[binary-encounter-Bethe (BEB) theory on G0W0 levels//ωB97X-D3(BJ)] gaseous AlMe3(thf), name: trimethyl(tetrahydrofuran)aluminium (remark: not checked against measurements): total electron ionization cross section at 70 eV = 25.9 Å², total electron ionization cross section at 100 eV = 25.0 Å², total electron ionization cross section at 200 eV = 19.6 Å², total electron ionization cross section at 500 eV = 11.3 Å², total electron ionization cross section at 1000 eV = 6.85 Å²
[binary-encounter-Bethe (BEB) theory on G0W0 levels//ωB97X-D3(BJ)] gaseous PtBr4, name: platinum tetrabromide (remark: not checked against measurements; a ground state's spin is unsure): total electron ionization cross section at 70 eV = 23.5 Å², total electron ionization cross section at 100 eV = 22.1 Å², total electron ionization cross section at 200 eV = 16.8 Å², total electron ionization cross section at 500 eV = 9.58 Å², total electron ionization cross section at 1000 eV = 5.73 Å²
[binary-encounter-Bethe (BEB) theory on G0W0 levels//ωB97X-D3(BJ)] gaseous MoMeF2, name: difluoro(methyl)molybdenum (remark: not checked against measurements): total electron ionization cross section at 70 eV = 10.5 Å², total electron ionization cross section at 100 eV = 10.7 Å², total electron ionization cross section at 200 eV = 9.05 Å², total electron ionization cross section at 500 eV = 5.62 Å², total electron ionization cross section at 1000 eV = 3.49 Å²
[binary-encounter-Bethe (BEB) theory on G0W0 levels//ωB97X-D3(BJ)] gaseous MgBr(NH2), name: amidobromomagnesium (remark: not checked against measurements): total electron ionization cross section at 70 eV = 10.1 Å², total electron ionization cross section at 100 eV = 9.44 Å², total electron ionization cross section at 200 eV = 7.08 Å², total electron ionization cross section at 500 eV = 3.97 Å², total electron ionization cross section at 1000 eV = 2.36 Å²